Task: estimate the r2SCAN with semicore states result for an O atom (bonded to 1 In, 2 Ga and 1 Zn at 1.99 to 2.09 Å) in non-crystalline In–Ga–Zn oxide with [In]:[Ga]:[Zn] = 3:2:1 (quenched sample no. 8, free of defects) (remark: such values missed their lab check; a learned potential made the glass).
Answer: nuclear quadrupole coupling constant C_Q of ¹⁷O -2.19 MHz

Q: What does r2SCAN+rVV10 give for the band of the Si-N stretch of NH bonded to Mo and Si (mixed with the Si-N stretch of NH2 bonded to Si; Mo-N stretch of NH bonded to Mo and Si; one mode per cell) at the reacting site after the step N-H* + Mo(NtBu)2(NMe2)2 → N-Mo(NtBu)2(NMe2)* + HNMe2 on NH2/NH-terminated β-Si3N4(0001) (6.0 NH2 nm⁻², 6.0 NH nm⁻²) (1.5 nm² supercell) (remark: not checked against measurements; the product may have lower forms)?
A: The IIR per cell (E ⊥ surface) is 220 km/mol.